DFT results

c-TiS$_2$ was studied in BEEF-vdW, where its lowest optical phonon at the zone centre (negative if imaginary) equals -85.24 cm⁻¹. Within r2SCAN meta-GGA, InVO2 [R-3m] (+1.5% shear strain between [0001] and [1-100]) is found to have a lowest optical phonon at the zone centre (negative if imaginary) of 61.73 cm⁻¹. Within DFT-LDA, CaP2O6 [C2/m] is found to have a lowest optical phonon at the zone centre (negative if imaginary) of -404.1 cm⁻¹. alpha-As$_2$Te$_3$ [C2/m] (+2% biaxial strain in the (001) plane) was studied in rVV10, where its lowest optical phonon at the zone centre (negative if imaginary) equals 39.51 cm⁻¹. ZrTiAs2O [C2/m] was studied in DFT (PBEsol), where its lowest optical phonon at the zone centre (negative if imaginary) equals 83.46 cm⁻¹. RePt8 [I4/mmm] was studied in HSE06 hybrid DFT, where its lowest optical phonon at the zone centre (negative if imaginary) equals 80.09 cm⁻¹. Within r2SCAN meta-GGA, CsTiO6I [P312] (-3% biaxial strain in the (0001) plane, other dimensions held) is found to have a lowest optical phonon at the zone centre (negative if imaginary) of 60.25 cm⁻¹, a mean electronic relative permittivity of 3.326, a long-wavelength refractive index (mean over directions) of 1.824 and a birefringence (extraordinary less ordinary index) of -0.303. Al3 Co2 [P-3m1] was studied in DFT (PBEsol), where its lowest optical phonon at the zone centre (negative if imaginary) equals 203.4 cm⁻¹. Within r2SCAN meta-GGA, ordered K$_3$Au$_2$Br$_{0.5}$Cl$_{0.5}$ [I4/mmm] is found to have a lowest optical phonon at the zone centre (negative if imaginary) of 14.74 cm⁻¹. Within AM05, Cd3Hg2S4Te [R3m] is found to have a lowest optical phonon at the zone centre (negative if imaginary) of 11.54 cm⁻¹. Within DFT-LDA, CaInCl3 [Cmcm] is found to have a lowest optical phonon at the zone centre (negative if imaginary) of 35.22 cm⁻¹. ordered CdS$_{0.5}$Se$_{0.5}$ [I4$_1$/amd] was studied in DFT (PBEsol), where its lowest optical phonon at the zone centre (negative if imaginary) equals 46.33 cm⁻¹. CdZn3O4 [Amm2] was studied in DFT (PBEsol), where its lowest optical phonon at the zone centre (negative if imaginary) equals 34.99 cm⁻¹. Within PET-OMat-S (machine-learned potential), Co2 Ir1 Nb1 [P4/mmm] (-1.6% biaxial strain in the (110) plane) is found to have a lowest optical phonon at the zone centre (negative if imaginary) of 147.1 cm⁻¹. Within DFT (PBEsol), Hf1 In4 V2 [I4/mmm] is found to have a lowest optical phonon at the zone centre (negative if imaginary) of 55.91 cm⁻¹. Within SevenNet-l3i5 (machine-learned potential), Bi1 Ge1 Lu1 [Cmcm] is found to have a lowest optical phonon at the zone centre (negative if imaginary) of 26.83 cm⁻¹.